First-principles data

A (001) slab of UPb₂TeO₈ in P2₁/c, monoclinic (4.0 Å film) was studied in LDA+U, where its valence band maximum below the vacuum level equals 6.22 eV.

A neutral antimony vacancy defect (Vac_Sb) in AuSnSb in P3m1, trigonal (27-atom cell) was studied in OFR2, where its density of states N(E) averaged over approximately EF ± 0.4 eV equals 0.493 states/eV per atom.

Within OFR2, Y₂RuIn₃ in P6₃/mmc, hexagonal is found to have a computed electronic band gap of 0.00 eV.

Within OFR2, a (001) slab of IrAg₂Zn₈ in Immm, orthorhombic (11.3 Å film) (remark: doubtful) is found to have a density of states N(E) averaged over approximately EF ± 0.2 eV of 0.336 states/eV per atom.

Ta₃Mo₅C₄N₄ in Cm, monoclinic was studied in MS-PBEl, where its density of states N(E) averaged over approximately EF ± 0.4 eV equals 0.312 states/eV per atom.

The (100) surface of PtAg3 in I4/mmm (8.1 Å film) was studied in r2SCAN+SOC, where its computed electronic band gap equals 0.00 eV.

The (10-10) surface of Sc4RhPd2Ag in R-3m (4.0 Å film) was studied in r²SCAN, where its mean nearest-neighbor separation equals 2.603 Å, its slab thickness between the outermost nuclei equals 2.954 Å and its minimum atomic pair distance r_min equals 2.403 Å.

Within BLYP, a (110) slab of SrCa₂Zn₃ in P4/mmm, tetragonal (10.4 Å film) is found to have a computed electronic band gap of 0.00 eV.

A (110) slab of cadmium oxide in I4/m, tetragonal (12.8 Å film) was studied in HSE, where its mean nearest-neighbor separation equals 2.118 Å, its slab thickness between the outermost nuclei equals 10.53 Å and its minimum atomic pair distance r_min equals 2.092 Å.

Within v2-sregTM, a (110) slab of Ca₄AuSnN₂ in Amm2, orthorhombic (7.1 Å film) is found to have a WF of 3.43 eV.

Within r²SCAN, a neutral interstitial hydrogen atom (Hᵢ) in ScZr₄ in C2/m, monoclinic (30-atom cell) is found to have a density of states N(E) averaged over approximately EF ± 0.4 eV of 1.335 states/eV per atom.

Within r2SCAN+rVV10, a (100) slab of Ti₄Mo in I4/m, tetragonal (10.7 Å film) is found to have a WF of 3.84 eV.

HfMo2N3 in P6322 was studied in r²SCAN, where its a-axis lattice constant equals 5.055 Å, its unit-cell parameter c equals 5.738 Å, its mass density equals 10.79 g/cm^3, its mean nearest-neighbor separation equals 2.208 Å and its minimum atomic pair distance r_min equals 2.202 Å.

A neutral nickel vacancy defect (Vac_Ni) in MgNiO₃ in R3̄, rhombohedral (40-atom cell) was studied in r²SCAN, where its total spin moment per cell equals 4 Bohr magnetons and its largest atomic spin magnetic moment equals 0.694 Bohr magnetons.

Within MGGAC, ScFeC₂ in P4/nmm, tetragonal is found to have a computed electronic band gap of 0.00 eV.

Within r²SCAN, Mg₂La₈In in C2/m, monoclinic is found to have a minimum atomic pair distance r_min of 3.348 Å.